| compound | symmetry | system | functional | DOS near E_F (about ±0.4 eV) [states/eV per atom] |
|---|---|---|---|---|
| SrAgAl6 | P4/mmm | Cu substituting for Ag, 1 in 4 | HSE03+SOC | 0.243 |